We ran r2SCAN+rVV10 on CoRh2Te6 (C2/m) and found that its calculated band gap is 0.00 eV.
We ran r2SCANh on CuGaVO5 (Pnma) and found that its calculated band gap is 3.05 eV.
When Sr2YBiSe5 (C2) is calculated with r2SCAN meta-GGA, the calculated band gap is 2.52 eV.
We ran HSE06 hybrid DFT on BaSrCu2S3 (P2_1) and found that its calculated band gap is 1.83 eV.
When AuGa3O6 (P2/m) is calculated with r2SCAN meta-GGA, the calculated band gap is 1.76 eV.
We ran r2SCAN meta-GGA on La4YTi4N10 (I4mm) and found that its calculated band gap is 0.00 eV.
We ran HSE06 hybrid DFT on CaY2Te4 (C2/m) and found that its calculated band gap is 1.53 eV.
We ran r2SCAN meta-GGA on AlGe5 (Cmmm) and found that its calculated band gap is 0.00 eV.
We ran r2SCAN+rVV10 on Hg3BeS4 (P6_3mc) and found that its calculated band gap is 0.79 eV.
We ran HSE06 hybrid DFT on YZrO2N (P6_3cm) and found that its calculated band gap is 3.23 eV.
We ran DD-r2SCANH with spin-orbit coupling on Ge3N4 (Cm) and found that its calculated band gap is 2.39 eV.
When Ga4Al2Te3S3 (Cmc2_1) is calculated with G0W0 with spin-orbit coupling, the calculated band gap is 2.04 eV.
We ran DFT (PBEsol) on MgBe2N2 (P-3m1) and found that its calculated band gap is 4.01 eV.
When BaCoInO4 (P6_3) is calculated with r2SCAN+U, the calculated band gap is 1.73 eV.
We ran r2SCAN meta-GGA on Mn5Si2B (I4/mcm) and found that its calculated band gap is 0.00 eV.
When AlCO4 (P-3) is calculated with r2SCAN+rVV10, the calculated band gap is 3.26 eV.
We ran r2SCAN meta-GGA on La4Zn5P (P-3m1) and found that its calculated band gap is 0.00 eV.
When spinel CoRh2S4 is calculated with HSE06 hybrid DFT, the calculated band gap is 1.44 eV.
When AgCrVO4 (Pnma) is calculated with r2SCAN+U, the calculated band gap is 1.02 eV.
When FeCr2TiTe6 (P-31m) is calculated with r2SCAN meta-GGA, the calculated band gap is 0.00 eV.
When NaV3O6 (P2_1/c) is calculated with HSE06 hybrid DFT, the calculated band gap is 0.89 eV.
When Cs3Fe2GaO6 (P2_1) is calculated with HSE06 hybrid DFT, the calculated band gap is 4.68 eV.
We ran r2SCAN meta-GGA on ordered Zr0.5Ti0.5As (P6_3mc) and found that its calculated band gap is 0.00 eV.
When LaAuO3 (Pnma) is calculated with HSE06 hybrid DFT, the calculated band gap is 2.68 eV.